Computed values

[GGA-PBEsol] Mn₂Au₉Ag [P4/mmm], point defect V_Mn[0], 24-atom cell (remark: not the ground state): density of states within about 0.4 eV of the Fermi level = 0.431 states/eV per atom, spin polarisation near the Fermi level = -31.53 %, net spin moment of the cell = 13.83 μB, largest spin moment on one atom = 4.238 μB
[GGA-PBEsol] CaCu9Cd2 [P4/mbm], (100) surface, 12.4 Å film: surface energy = 1.49 J/m2